DFT results

| Crystal | Symmetry | System | Method | Remark | Result |
|---|---|---|---|---|---|
| model 2 of the amorphous SiO₂/amorphous InGaZnO₄ heterostructure | - | O atom (bonded to 1 H at 0.97 Å and 2 Ga at 1.95 Å; bonded to the added H; 4.1 Å into the amorphous InGaZnO4 from the interface) at N on O's site with added H (charge +4; spin moment 2 μB; 2.6 Å into the amorphous InGaZnO4 from the interface) in a stack | HSE | one small model of the interface; includes a wider rearrangement of the stack | ground-state intrinsic atomic orbital charge q_IAO of O -0.72 e |
| a-In-Zn-O (cation ratio In:Zn = 1:3) | - | In atom (bonded to 5 O at 2.10 to 2.18 Å), quenched sample no. 3, free of defects | LAK on r2SCAN geometries | such values missed their lab check, which had only other elements; a learned potential made the glass | QCC C_Q for In-115 203 MHz |
| B2 RuAl | Pm-3m | Cd at the Al position | GGA-PBEsol | not checked against measurements | isotropic elastic dipole (positive for lattice expansion) 8.0 eV |
| wurtzite GaN with La on 16.7% of the cation sites | - | (0001) film at +1% biaxial strain, one quasi-random Ga40La8N48 cell | r2SCAN+rVV10 | - | average AIM (Bader) charge of Ga 1.62 e; average AIM (Bader) charge of La 1.86 e; average AIM (Bader) charge of N -1.66 e |
| LaRu₂Ge₂ | I4/mmm | r2SCAN lattice parameters and atomic positions | LAK | - | Fermi velocity averaged over the Fermi surface 5.85 ×10⁵ m/s |
| wz-CoO(0001) with 5.7 bridging OH nm⁻², as a model of the native oxide on cobalt | - | reaction [C4H9S]* + MoCl5 → Cl* + [C4H9S]MoCl4 at a full inhibitor layer of butanethiol (bound by BuSH + OH* → C4H9S* + H2O; 5.7 per nm²), less one molecule per cell,, 10 Pa gas pressure, 1.40 nm² cell | transition-state theory on r2SCAN+rVV10 | not checked against measurements; from a constrained structure, not a true saddle; its electronic state is in doubt; the adsorbed precursor is ionized, so this holds only at about one per cell; the top may be a constrained point on the way into the layer; with estimated vibrations | E_a(from adsorbed state, 400 °C) in the Arrhenius rate law 1.03 eV; log10 of the attempt frequency for reaction from the adsorbed state in s⁻¹ at 400 °C 12.2; log10 of the rate constant from the adsorbed state in s⁻¹ at 400 °C 4.5 |
| α-quartz SiO₂ | P3₂21 | defect pair of N at the O position and Mg at the Si position, charge -1, spin 1, about C1 symmetry, nucleus: O with 1 Si at 1.56 Å and 1 Mg at 1.86 Å, 2.85 Å from the atom with the most spin | DD-PBE0 on HSE06 geometries | - | ¹⁷O isotropic hyperfine coupling constant -7.68 MHz; ¹⁷O anisotropic hfi parameter (A∥ − a)/2 -2.53 MHz; ¹⁷O nuclear quadrupole coupling e²Qq/h -2.59 MHz; Voronoi spin population of the atom 0.027 electrons |
| bare TiN(100) surface | - | reaction [C2H5O]* + Mo(NtBu)2(NMe2)2 → NMe2* + [C2H5O]Mo(NtBu)2(NMe2) (Mo(NtBu)2(NMe2)2 = bis(tert-butylimido)bis(dimethylamido)molybdenum) at a full inhibitor layer of ethanol (bound by EtOH → C2H5O* + ½ H2; 6.7 per nm²), less one molecule per cell,, 10 Pa gas pressure, 1.78 nm² cell | transition-state theory on rev-vdW-DF2//r2SCAN+rVV10 | not checked against measurements; from a constrained structure, not a true saddle; with estimated vibrations | log10 of the rate constant from the adsorbed state in s⁻¹ at 250 °C -19.1 |
| amorphous InGaZnO₄ generated with a cooling rate of 3 K/ps | - | O atom (bonded to 2 In and 1 Ga; 3.99 Å from the defect) at an O vacancy holding one H (charge -1; as H on metal; the missing O was bonded to 1 In, 1 Ga and 2 Zn; nearest metals Ga at 1.2 Å, Ga at 1.7 Å, Ga at 2.8 Å, Zn at 3.0 Å and In at 3.3 Å) | r²SCAN | not checked against measurements; a learned potential made the glass; it may ionize in a larger cell; metals trap two of the electrons, and in HSE06 such forms are almost never as stable as charge +1; without the cell's charged background, about 0.2 eV higher per unit of positive charge; with the core hole its sign may differ | initial-state oxygen 1s core-electron binding energy minus its mean value in the film without defects -0.39 eV; initial-state contribution to the O 1s binding energy shift, referenced to the same atom with no defect present 0.10 eV |
| reaction SiN(CH₃)₂* + H* → HN(CH₃)₂* + Si* on Si-terminated NiSi₂(111) | - | - | r2SCAN+rVV10//rev-vdW-DF2 | not checked against measurements | reaction energy with each species adsorbed separately 0.13 eV |
| restructured a-HfO₂ with F after adsorption of 6.7 HF molecules per nm² | - | reaction HF(g) → HF(surface, split or whole), simulation cell with a 1.20 nm² cross-section parallel to the surface | RPBE//r2SCAN+rVV10 | not checked against measurements; a rebuilt layer, which a real surface needn't reach; one patch of a glass that a learned potential made | avg. reaction energy, zero to current coverage -0.68 eV; coverage-averaged reaction energy, 5.0 nm⁻² → this coverage -0.51 eV |
| neutral P atom interacting with a neutral Pb atom in vacuum | - | lowest state found, referenced to the free atoms | scalar-relativistic LDA | not checked against measurements; lacks spin-orbit coupling, which matters here | interaction energy at a separation of 1.6 Å 8.045 eV; interaction energy at a separation of 1.8 Å 0.615 eV; interaction energy at a separation of 2 Å -2.458 eV; interaction energy at a separation of 2.2 Å -3.419 eV |
| clean (110) surface of molybdenum | - | reaction C4H10N* → C4H8 + NH2* at a full inhibitor layer of butylamine (bound by BuNH2 → C4H10N* + ½ H2; 5.9 per nm²), cell footprint 1.54 nm² | transition-state theory on optB88-vdW//r2SCAN+rVV10 | r2SCAN+rVV10 missed its lab check on layers' densities and losses; a lower path may exist; with estimated vibrations | log10 of the forward rate constant in s⁻¹ at 250 °C -0.4 |
| β-ZrF₄ (100) surface | - | reaction ZrI* + 3 F* → Zr vacancy + ZrF3I(g) at a top Zr atom (originally bonded to 6 F), simulation cell with a 1.54 nm² cross-section parallel to the surface | HSE06-D3(BJ)//r2SCAN+rVV10 | not checked against measurements | etch product desorption energy 3.11 eV |
| the gas-phase dissociative ionization e⁻ + Si(tBu)Cl3 → Si(tBu)Cl2 + Cl⁺ + 2 e⁻ | - | - | r2SCAN-D4//ωB97X-D3(BJ) | not checked against measurements | thermochemical threshold E_th(0 K) 17.70 eV |
| interstitial H in a stack of amorphous SiO₂ sandwiched between Ru(0001) electrodes, with an excess of 1.1 O per nm² | - | d = 1.1 Å from the electrode's outermost plane, interface 1, 10.5×10¹³ cm^-2 | GGA-PBEsol | one site in one model; not checked against measurements | defect formation energy at the electrode Fermi level, referenced to H₂ molecules -0.84 eV |
| Si0.5Ge0.5(100)-(2×1), with one H on each dimer atom | - | C atom (in C5H3F6O2; bonded to H and 2 C) of reacted hexafluoroacetylacetone (enol) (turned into C5H3F6O2 (with H from the slab, on Si)), coverage 0.82 per nm² | HSE06 ΔSCF on r2SCAN+rVV10 geometries | not checked against measurements; one random arrangement of the alloy; other products may be lower | chemical shift ΔE_b of the C 1s binding energy relative to the C site bonded to H and 2 C in gas-phase hfacH -2.29 eV |
| Al_Ti substitutional defect in amorphous TiSi | - | unweighted average over sites | RPBE on r2SCAN geometries | not checked against measurements; a learned potential made the glass; some hops end in hardly any well; sites were chosen for an easy hop of the host's atom | barrier to jump into a neighbouring Ti vacancy 0.20 eV |
| gas-phase reaction SiCl(CH3)3 + B(OH)(OSiH3)2 → Si(CH3)3(OB(OSiH3)2) + HCl | - | second reactant: a molecular model of boron's hydroxyl; surface modeled: silica | ωB97M-V//ωB97X-D3(BJ) | not checked against measurements | reaction enthalpy ΔH_r (298 K) -5.0 kJ mol⁻¹; Δ_rG(100 °C, 1 bar) 5.9 kJ mol⁻¹; Δ_rG(200 °C, 1 bar) 9.7 kJ mol⁻¹; Δ_rG(300 °C, 1 bar) 13.6 kJ mol⁻¹; Δ_rG(400 °C, 1 bar) 17.6 kJ mol⁻¹ |
| clean Si(001)-2x1, one C in the nearest non-bonded like site of the top layer | - | reaction BH3(g) → BH2* + H* (dissociative adsorption) at the two atoms of one dimer (bare Si and bare Si), cell cross-section 2.36 nm² parallel to the surface | r2SCAN+rVV10 | - | interatomic distance of the newly created B-Si bond in the reaction product 1.95 Å; interatomic distance of the newly created H-Si bond in the reaction product 1.50 Å |
| Au | Fm-3m | slip by 1/6[11-2] on (111), under 2% tensile biaxial strain in the plane | LDA on r2SCAN geometries | not checked against measurements | unstable stacking fault energy γ_usf with relaxation only normal to the slip plane 158 mJ/m²; γ-surface energy at the full slip vector, atoms relaxed only perpendicular to the slip plane 78.6 mJ/m² |
| the aqueous equilibrium [Hf(HPO4)(OH)2(H2O)3] ⇌ [Hf(HPO4)(OH)3(H2O)2]⁻ + H⁺ | - | ligand, in any protonation state: phosphate | PBE0-D3(BJ)/SMD//B3LYP-D4 with 12 explicit outer waters | the same calculation in ωB97M-V/SMD missed its lab check; the method's mean absolute error on like measurements is 2.2 log units | −log K_a at 25 °C 1.0 |
| rutile (TiO₂) | - | O vacancy, charge 0, spin 1, about C1 symmetry, nucleus: O with 3 Ti at 1.88 to 2.03 Å, 2.03 Å from the atom with the most spin | HSE | - | smallest-magnitude principal value of the ¹⁷O hyperfine tensor 0.31 MHz; principal component of A(¹⁷O) with the second-largest magnitude 3.92 MHz; largest-magnitude principal value of the ¹⁷O hyperfine tensor 4.79 MHz; core-polarization contribution to the ¹⁷O isotropic hyperfine coupling constant -0.59 MHz |
| ion-pair production in the gas phase (e + C₂F₃I → CFI⁺ + CF₂⁻ + e) | - | parent molecule: trifluoroiodoethylene | PBE0-D3(BJ)//ωB97X-D3(BJ) | not checked against measurements | thermochemical threshold E_th(0 K) 12.84 eV |